1. Pb3Nb2O8 [C2]: PET-OMat-S (machine-learned potential) (remark: without LO-TO splitting) highest zone-center phonon 792 cm-1
2. AlCl3 [P321]: PBE (remark: without LO-TO splitting) highest zone-center phonon 374 cm-1